First-principles data

According to r2SCAN, an O atom (bonded to 2 In and 1 Ga; to 2 In and 2 Ga without the defect; 3.01 Å from the defect) at interstitial H (charge -1; as a hydroxyl; nearest metals Ga at 2.3 Å, Ga at 2.4 Å, Ga at 3.0 Å, Ga at 3.0 Å and Ga at 3.1 Å) in low-density non-crystalline InGaZnO4 (mass density 5.53 g/cm³) (remark: not checked against measurements; a learned potential made the glass; metals trap two of the electrons, and in HSE06 such forms are almost never as stable as charge +1; includes a lasting rearrangement of the glass; without the cell's charged background, about 0.2 eV higher per unit of positive charge; with the core hole its sign may differ) has an O 1s BE shift (initial state only) vs. mean O BE of the defect-free film of 0.40 eV and an initial-state O 1s core-level shift (CLS) from the same atom's binding energy in the pristine structure of 0.16 eV.